formula	symmetry	system	theory	remark	result
TlSrF3	Pm-3m, #221	-	DD-PBE0	-	calculated lowest direct bandgap 7.701 eV; 50th-percentile optical transition energy 12.45 eV
MgCdHgS3	C2221, #20	-	SG4	-	elastic Debye temperature θ_D 210.0 K
CH3N3O2S	P-1	-	HSE06+D3(BJ)	-	calculated E_g 5.78 eV
HgZn4SeTe4	Cm, #8	pressure: 6 GPa	HSE06	-	longest Se–neighbour distance in the first coordination sphere 2.449 Å; ΔV/V -9.489 %
Rb2Ga2As2O	C2/m, #12	-	PBEsol	-	volume 24.0 A^3/atom
Ca2CdSeO6	Fm-3m, #225	-	PBEsol	doubtful	orientationally averaged electronic relative permittivity ε_r,∞ 4.633; orientationally averaged refractive index in the long-wavelength limit 2.152
Nb3Ru4Ge4	Immm, #71	-	r2SCAN	-	volume 15.6 A^3/atom
scheelite ScVO4	-	-	r2SCAN	doubtful	average electron effective mass 3.55 m0